InGaZnO4 (amorphous), O atom (bonded to 3 In and 1 Ga; 2.95 Å from the defect) at interstitial H (charge +1; as a hydroxyl; nearest metals Ga at 2.5 Å, In at 2.6 Å, In at 2.8 Å, Zn at 2.8 Å and Ga at 2.8 Å) | LAK on r2SCAN geometries (remark: such values missed their lab check; a learned potential made the glass; the sign means little, as η is near 1) | NQCC C_Q for ¹⁷O -4.02 MHz